TaWMo2S8 (P3m1), +1% biaxial strain in the (0001) plane / LDA / electronic DOS in a window of about ±0.4 eV centered on the Fermi energy 0.185 states/eV per atom
Ir5V (#65) / mBEEF / electronic DOS in a window of about ±0.4 eV centered on the Fermi energy 0.672 states/eV per atom
Se2Ti (#60), (001) in-plane biaxial strain of -2.4%, no out-of-plane cell relaxation / rMS-RPBEl (remark: doubtful) / electronic DOS in a window of about ±0.4 eV centered on the Fermi energy 0.384 states/eV per atom
AlGaGe2Nb8 (#89) / AM05 / electronic DOS in a window of about ±0.4 eV centered on the Fermi energy 0.720 states/eV per atom
Hf5S6Ti (#189), biaxial ε_∥ = -1%, (0001) plane / r²SCAN+SOC / electronic DOS in a window of about ±0.4 eV centered on the Fermi energy 0.133 states/eV per atom / E_strain 2.980 meV/atom / mean in-plane stress (negative in compression) -2.855 GPa
Nb3NiPd2Ti6 (#65), +1.12% shear, axes [100] and [001] / r²SCAN+rVV10 / electronic DOS in a window of about ±0.4 eV centered on the Fermi energy 0.978 states/eV per atom / E_strain 0.401 meV/atom / τ_shear 0.720 GPa
COTa2 (#123) / M06-SX / electronic DOS in a window of about ±0.4 eV centered on the Fermi energy 0.306 states/eV per atom
TaNb2Mo2Rh (I4mm) / r²SCAN / electronic DOS in a window of about ±0.4 eV centered on the Fermi energy 0.648 states/eV per atom
Se5Sn2TeZn4 (#12) / r²SCAN / electronic DOS in a window of about ±0.4 eV centered on the Fermi energy 0.126 states/eV per atom
HfTi4ZrN6 (P4/mmm) / optB88-vdW / electronic DOS in a window of about ±0.4 eV centered on the Fermi energy 0.392 states/eV per atom
TaFeNi2 (I4/mmm) / AM05 / electronic DOS in a window of about ±0.4 eV centered on the Fermi energy 0.808 states/eV per atom / spin polarization near the Fermi level -50.36 % / largest local spin magnetic moment μ_spin 1.750 Bohr magnetons
GaInNi4Ti6 (#139) / r²SCAN / electronic DOS in a window of about ±0.4 eV centered on the Fermi energy 0.998 states/eV per atom / highest zone-center phonon frequency of the computed cell 317.6 1/cm / ΔE_mix vs. P4/mmm Ti3Ni2Ga and P4/mmm Ti3Ni2In 10.59 meV/atom
AlCo6In2Zr3 (#71) / r²SCAN / electronic DOS in a window of about ±0.4 eV centered on the Fermi energy 0.632 states/eV per atom / spin polarization near the Fermi level 7.18 % / highest zone-center phonon frequency of the computed cell 305.5 1/cm / largest local spin magnetic moment μ_spin 0.869 Bohr magnetons / ΔE_mix vs. Fm-3m ZrCo2Al and Fm-3m ZrCo2In 2.502 meV/atom
Hf2NbRh6Zn3 (#71) / MGGAC / electronic DOS in a window of about ±0.4 eV centered on the Fermi energy 0.434 states/eV per atom
In6SSb2Se3 (#38) / GGA-PBEsol / electronic DOS in a window of about ±0.4 eV centered on the Fermi energy 0.325 states/eV per atom / highest zone-center phonon frequency of the computed cell 204.4 1/cm
NbSiW (#62), in the unit cell of HfWSi / GGA-PBEsol / electronic DOS in a window of about ±0.4 eV centered on the Fermi energy 0.657 states/eV per atom
Rh9Ti2V (#164) / optB88-vdW / electronic DOS in a window of about ±0.4 eV centered on the Fermi energy 0.818 states/eV per atom
CNbTa (#2) / r²SCAN / electronic DOS in a window of about ±0.4 eV centered on the Fermi energy 0.306 states/eV per atom
Cu3Au-type Pt3Sn / optPBE-vdW / electronic DOS in a window of about ±0.4 eV centered on the Fermi energy 0.358 states/eV per atom / highest zone-center phonon frequency of the computed cell 166.8 1/cm
Sb3Sr (#12) / r²SCAN+D3(BJ) / electronic DOS in a window of about ±0.4 eV centered on the Fermi energy 0.152 states/eV per atom
MoRhRuSi (#139) / AM05 / electronic DOS in a window of about ±0.4 eV centered on the Fermi energy 0.420 states/eV per atom
Pt4AgCu5 (Pmmm) / HISS / electronic DOS in a window of about ±0.4 eV centered on the Fermi energy 0.327 states/eV per atom
TaW2MoSi8 (Pmmm) / r²SCAN / electronic DOS in a window of about ±0.4 eV centered on the Fermi energy 0.200 states/eV per atom
OsRh2Ta (#12) / vdW-DF / electronic DOS in a window of about ±0.4 eV centered on the Fermi energy 0.703 states/eV per atom